monoclinic CaCo₂O₄ (#11), ion: Ca, by: vacancy, directions: 1 | PBEsol (on a learned potential's structures, which DFT didn't relax again where its forces were small, with any size correction from that potential's own relaxations) | migration barrier for vacancy-mediated Ca diffusion: 0.40 eV
orthorhombic BaCa₂FKSb₂ (#63), ion: Ca, by: vacancy, directions: 1 | r2SCAN (on a learned potential's structures, which DFT didn't relax again where its forces were small, with any size correction from that potential's own relaxations) | migration barrier for vacancy-mediated Ca diffusion: 0.32 eV